Calculated properties

compound	symmetry	system	functional	result
B19 AuTi	Pmma, #51	(001) biaxial strain, ε_∥ = +1.5%, ε_⊥ = 0	PET-OMat-S (machine-learned potential)	energy relative to the unstrained cell 6.527 meV/atom; mean in-plane stress, positive in tension 3.961 GPa
Li3O4Ta	C2/m, #12	-2% isotropic strain within the (001) plane	r2SCAN meta-GGA	energy relative to the unstrained cell 5.680 meV/atom; mean in-plane stress, positive in tension -5.120 GPa
Mg2Hg3Se3Te2	R3m	-1.5% biaxial strain in the (0001) plane	HSE06 hybrid DFT	energy relative to the unstrained cell 3.541 meV/atom; mean in-plane stress, positive in tension -1.248 GPa
CaLi2Rb2Se4Zn	C222, #21	+2.25% [010]/[001] shear strain	DFT (PBEsol)	energy relative to the unstrained cell 0.256 meV/atom; shear stress 0.137 GPa